Computed values

When the band of the symmetric N-H stretch of NH2 bonded to Hf and Si (one mode per cell) at the reacting site after the step N-H* + HfCl4 → N-HfCl3* + HCl on Si(100)-(2×1) surface made up of H–Si–Si–NH2 dimers with all NH2 groups on one side of the row (simulation cell of 1.2 nm²) is calculated with rev-vdW-DF2 (remark: the product may have lower forms), the vibrational frequency in the harmonic approximation is 3301 cm⁻¹.
When an O atom (bonded to 2 In, 1 Ga and 1 Zn at 1.82 to 2.45 Å) in amorphous oxide with a metal composition of In:Ga:Zn = 2:1:1 (sample 5, generated by quenching, no defect introduced) is calculated with r2SCAN with semicore states (remark: such values missed their lab check; a learned potential made the glass; the sign means little, as η is near 1), the C_Q(¹⁷O) is 2.86 MHz.
We ran HSE06 on r2SCAN geometries on an O atom (bonded to 1 In and 2 Ga; 2.74 Å from the defect) at interstitial H (charge -1; as H on metal; nearest metals Ga at 1.8 Å, In at 1.9 Å, In at 2.7 Å, Ga at 2.9 Å and Ga at 3.4 Å) in amorphous In-Ga mixed oxide with a molar In-to-Ga ratio of 1:2 (remark: such values missed their lab check; a learned potential made the glass; usually not the lowest form at this charge) and found that its C_Q(¹⁷O) is 3.53 MHz.
When the reaction Al-N + NH3 → Al-NH2 + H-N of one molecule with one Al-N bond in AlN (amorphous) (minimum from a search over such bonds) is calculated with PBE0-D3(BJ) on r2SCAN+rVV10 geometries (remark: barely checked against measurements; a learned potential made the glass; probably about 0.2 eV too low, to judge by coupled cluster on molecules; the search is unsure in glasses with a metal; the molecule may have easier ways to react; the attacked bond doesn't fully break), the transition-state energy relative to the gas-phase molecule and pristine glass is -0.19 eV.
We ran RPBE ΔSCF on r2SCAN+rVV10 geometries on a surface Ru atom (bonded to H and 9 Ru; level with the adsorbate-free surface's top heavy atom; one of 3 alike) beside reacted W(NtBu)2(NMe2)2 (split into C10H24N3W (on Ru) and C2H6N (on Ru)) on clean Ru(0001) (adsorbed at a surface density of 0.63 × 10¹⁴ per cm²) (remark: its lab check passed, but had no case like this; other products may be lower) and found that its BE(Ru 3d5/2) relative to the Fermi edge with single-line experimental calibration is 279.65 eV and its Ru 3d5/2 chemical shift referenced to the substrate's own Ru 3d5/2 line is -0.34 eV.
We ran r2SCAN-D4//ωB97X-D3(BJ) on the formation of Zn(CH2)(CH3) and H2 from Zn(CH3)2 and a free H atom via gas-phase abstraction (remark: the same calculation in ωB97M-V missed its lab check on activation energies) and found that its ΔH‡(298 K) relative to separated reactants on the doublet surface is 5.1 kJ mol⁻¹.
We ran LC-ωPBE-D3(BJ)/SMD//B3LYP-D4 with no outer waters and a literature proton hydration energy on [W(OH)2(H2O)4]2+ = [W(OH)3(H2O)3]+ + H+ (aqueous) (remark: the same calculation in ωB97M-V/SMD missed its lab check; the method's mean absolute error on like measurements is 4.1 log units) and found that its acid dissociation constant (pKa) at 25 °C is -1.8.
When an isolated system of one neutral xenon atom and one neutral rhenium atom (lowest electronic state found, relative to the separated-atom limit) is calculated with scalar-relativistic PBE0 (remark: not checked against measurements), the interaction energy ΔE_int at 0.4 Å is 8615.6 eV, the interaction energy ΔE_int at 0.45 Å is 5973.9 eV, the interaction energy ΔE_int at 0.5 Å is 4289.3 eV, the interaction energy ΔE_int at 0.6 Å is 2373.8 eV, the interaction energy ΔE_int at 0.7 Å is 1370.1 eV and the interaction energy ΔE_int at 0.8 Å is 816.4 eV.
We ran PBEsol on Mg-doped polar orthorhombic Hf0.5Zr0.5O2 (Pca2₁) with Mg on 9.38% of cation sites and charge-compensating vacancies on 4.69% of O sites (σ = 0, Zr15Hf14Mg3O61 SQS (one configuration), monodomain, direction 1 = longest axis, direction 3 = +P defined from the fluorite structure) (remark: not checked against measurements) and found that its elastic constant C11 is 307 GPa, its elastic constant C22 is 355 GPa, its elastic constant C33 is 353 GPa, its elastic constant C23 is 119 GPa, its elastic constant C13 is 101 GPa and its elastic constant C12 is 128 GPa.
When Cl solute at the Σ5(210)[001] STGB in fcc Ir (1 solute atom per 0.83 nm²) is calculated with r2SCAN (remark: not checked against measurements; the fracture surfaces are metastable), the E(solute at its most stable site on either fracture surface) − E(solute on a substitutional site in bulk Ir) is -7.25 eV.
When dissociation of adsorbed HCN into CN* and H* on Al-terminated Al3Ta(110) is calculated with rev-vdW-DF2 (remark: not checked against measurements), the ΔE_rxn (species adsorbed separately) is 0.46 eV.
When the reaction CH3NH2* → CH3NH* + H* on Ni/Si-terminated NiSi(010) (axes b < a < c) is calculated with harmonic transition-state theory on rev-vdW-DF2 (remark: this method missed its lab check on barriers), the log10 of the forward rate constant in s⁻¹ at 200 °C is 7.4, the log10 of the forward rate constant in s⁻¹ at 300 °C is 8.3, the log10 of the forward rate constant in s⁻¹ at 400 °C is 9.0, the log10 of the reverse rate constant in s⁻¹ at 300 °C, per site at unit coverages is 5.3 and the log10 of the probability of reaction per surface impingement from the gas at 300 °C is 0.0.
When an O atom (neighbours Ga at 1.85 Å (which has 4 O), Ga at 1.96 Å (5 O), In at 2.09 Å (6 O)) in amorphous In-Ga-Zn oxide (In:Ga:Zn = 2:2:1) (defect-free, quenched sample 6) is calculated with r2SCAN ΔSCF (remark: not checked against measurements; a learned potential made the glass), the O 1s BE shift vs. mean O BE of the defect-free film is -0.05 eV.
We ran LDA on PBEsol geometries on randomly distributed Pd vacancies in Al3Pd2 (P-3m1) (concentration 15% on the palladium sublattice, 6.0 per 100 sites overall) and found that its N(EF) is 0.28 states/(eV atom).
We ran rev-vdW-DF2 on AlClF/γ-TiAl(110) (Al-terminated) and found that its net QTAIM charge on the adsorbate is -0.75 e, its change in work function due to adsorption of one adsorbate per 1.37 nm² is 0.43 eV and its harmonic ν_max of the adsorbate is 502 cm⁻¹.
We ran a collision-limit estimate on ωB97M-V//PBE0-D3(BJ) on the gas-phase reaction [InF3]2 → 2 InF3 (remark: not checked against measurements) and found that its common logarithm of an upper bound on the high-pressure-limit rate constant in s⁻¹ at 200 °C is -3.7, its common logarithm of an upper bound on the high-pressure-limit rate constant in s⁻¹ at 300 °C is 0.1 and its common logarithm of an upper bound on the high-pressure-limit rate constant in s⁻¹ at 400 °C is 2.8.
When a Zn atom (bonded to 3 O and 1 H; to 4 O without the defect; 1.74 Å from the defect) at interstitial H (charge -1; as H on metal; nearest metals Zn at 1.7 Å, Zn at 1.7 Å, Zn at 1.8 Å, In at 2.9 Å and Zn at 3.3 Å) in amorphous oxide with a metal composition of In:Ga:Zn = 5:1:6 is calculated with r2SCAN (remark: not checked against measurements; a learned potential made the glass; usually not the lowest form at this charge; includes a lasting rearrangement of the glass; without the cell's charged background, about 0.2 eV higher per unit of positive charge; with the core hole its sign may differ), the initial-state Zn 1s core-level binding energy shift relative to the Zn average in the defect-free film is 0.55 eV and the defect-induced initial-state shift in the Zn 1s binding energy of the same atom is 0.54 eV.
We ran r2SCAN on an O atom (bonded to 4 In; 2.77 Å from the defect) at interstitial H (charge +1; as a hydroxyl; nearest metals In at 2.6 Å, In at 2.7 Å, In at 2.8 Å, In at 2.9 Å and In at 3.1 Å) in a-In2O3 (remark: not checked against measurements; a learned potential made the glass; without the cell's charged background, about 0.2 eV higher per unit of positive charge; with the core hole its sign may differ) and found that its initial-state O 1s core-level binding energy shift relative to the O average in the defect-free film is 0.55 eV and its defect-induced initial-state shift in the O 1s binding energy of the same atom is 0.08 eV.
When ZrNi2Si2 (I4/mmm) (r2SCAN structure) is calculated with LAK + Boltzmann transport with a constant mean free path (remark: the same calculation in r2SCAN missed its lab check), the initial slope dρ_H/dB of the ordinary Hall resistivity for B ∥ a at 295 K (negative if electron-like) is 1.02 ×10⁻¹⁰ m³/C, the normal Hall coefficient at 295 K in a weak magnetic field parallel to c (negative for n-type conduction) is 0.124 ×10⁻¹⁰ m³/C and the direction-averaged ordinary low-field Hall coefficient RH at 295 K (negative for electrons) is 0.723 ×10⁻¹⁰ m³/C.
When SiI2OC(CH3)(CHC(CH3)(O))* → SiIOC(CH3)(CHC(CH3)(O))* + I* on Si-terminated NiSi2(111) is calculated with rev-vdW-DF2, the silicon-iodine distance in the activated complex (bond being broken) is 3.09 Å, the magnitude of the TS imaginary frequency with the slab atoms held fixed is 85 cm⁻¹, the Bader charge on the adsorbate in the transition state (net) is -1.64 e and the ZPVE correction to the forward barrier height is -0.02 eV.
We ran rev-vdW-DF2 on Ti(N(CH3)2)2Cp(NH) adsorbed on N/Ti-terminated TiN(100) (remark: some starts fell apart, so it may be short-lived) and found that its net QTAIM charge on the adsorbate is -0.97 e, its change in work function due to adsorption of one adsorbate per 1.34 nm² is 0.37 eV and its harmonic ν_max of the adsorbate is 3393 cm⁻¹.
We ran LAK on r2SCAN geometries on an O atom (bonded to 1 In, 2 Ga and 1 Zn; 2.72 Å from the defect) at an O vacancy (charge 0; the missing O was bonded to 2 Ga and 1 Zn; nearest metals Ga at 1.6 Å, Ga at 1.6 Å, Zn at 2.0 Å, Zn at 3.8 Å and In at 3.8 Å) in amorphous InGaZnO4 (remark: such values missed their lab check; a learned potential made the glass) and found that its C_Q(¹⁷O) is 3.67 MHz.
We ran HSE06-D3(BJ)//r2SCAN+rVV10 on the reaction PH3(g) + H* → PH2* + H2(g) (exchange with a surface group; the molecule's H atom bonds to the surface group's H atom, and the rest of the molecule stays on the surface) at a surface P atom on H:In0.5Ga0.5P(001)-2×2 (dimers with one H each, 1.28 nm² simulation cell) (remark: not checked against measurements; one random arrangement of the alloy) and found that its ΔE_ads before reaction (negative if bound) is -0.48 eV, its reaction energy ΔE, separated reactants → separated products is 0.51 eV, its product-complex energy relative to the separated reactants (products adsorbed, not yet desorbed) is 0.45 eV and its desorption energy of the gaseous product is 0.06 eV.
When the reaction O-H* + Ru(tmm)(CO)3 → O-Ru(CO)3(tmm·H)* (Ru(tmm)(CO)3 = tricarbonyl(trimethylenemethane)ruthenium) at a full inhibitor layer of acetic acid (bound by AcOH + OH* → C2H3O2* + H2O; 4.1 per nm²), less one molecule per cell, on amorphous MoO3 with 4.1 OH/nm² (model of the native oxide on Mo) (1.46 nm² surface unit cell, gas-phase pressure of 10 Pa) is calculated with transition-state theory on HSE06-D3(BJ)//r2SCAN+rVV10 (remark: not checked against measurements; a structure isn't fully relaxed; from a constrained structure, not a true saddle; one patch of a glass that a learned potential made; the product can fall back, so it assumes a further step that takes 1 s; the reference layer relaxed to a lower form; with estimated vibrations), the log₁₀ of the net reaction rate per surface site (s⁻¹) at 150 °C, side reactions ignored is -6.8, the log₁₀ of the net reaction rate per surface site (s⁻¹) at 250 °C, side reactions ignored is -7.3 and the log₁₀ of the net reaction rate per surface site (s⁻¹) at 350 °C, side reactions ignored is -8.2.